{"formula": "C₁₅H₁₁NOS₂", "sg": "P-1", "xc": "r2SCAN+rVV10", "volume per atom [Å³/atom]": 10}
{"formula": "SrPdPtIn₂", "sg": "P4/nmm", "xc": "r2SCAN meta-GGA", "real relative permittivity (n² − k²) at 633 nm": -9.8, "imaginary relative permittivity (2nk) at 633 nm": 12}
{"formula": "PtAsS", "sg": "Pca2₁", "xc": "r2SCAN meta-GGA", "unscreened free-electron (Drude) plasma energy [eV]": 2.98, "smallest principal Drude plasma energy ħω_p [eV]": 2.37, "lowest plasmon energy [eV]": 20.64, "total solar absorptance of an opaque surface [%]": 54, "visible light transmittance of a 10 nm film [%]": 34, "hyperbolic spectral bandwidth Δ(ħω) [eV]": 0.00}
{"formula": "MgGeF₆·6H₂O", "sg": "P2₁/c", "xc": "r2SCAN+rVV10", "effective hole mass along a direction tilted 9° from the c axis [m₀]": 8.7, "b-axis hole effective mass [m₀]": 41, "hole mass 9° off the bc-plane normal [m₀]": 48}
{"formula": "Ca₃IrAl₃Ge₂", "sg": "P-62m", "xc": "r2SCAN meta-GGA", "electronic density of states at the Fermi level N(E_F) [per eV per atom]": 0.70}
{"formula": "BiCuO(AsO4)", "sg": "P-1", "xc": "r2SCAN meta-GGA", "As–O nearest-neighbor distance [Å]": 1.68, "Cu–O nearest-neighbor distance [Å]": 1.94, "Bi–O nearest-neighbor distance [Å]": 2.13}
{"formula": "La8Ir5Pd", "sg": "I-4", "xc": "r2SCAN meta-GGA", "remark": "metallic, and in good metals electrons carry most of the heat", "B/G": 3.65, "v_l [km/s]": 3.07, "transverse speed of sound [km/s]": 1.38, "mean sound velocity v_m [km/s]": 1.55, "Debye temperature θ_D [K]": 155, "minimum lattice thermal conductivity κ_min [W m⁻¹ K⁻¹]": 0.37}
{"formula": "Ti₂Fe₂Ir₂InGa", "sg": "P-4m2", "xc": "r2SCAN meta-GGA", "elastic modulus c11 [GPa]": 300, "elastic modulus c12 [GPa]": 70.2, "elastic modulus c13 [GPa]": 157, "elastic modulus c33 [GPa]": 232, "elastic modulus c44 [GPa]": 101, "elastic modulus c66 [GPa]": 26.2}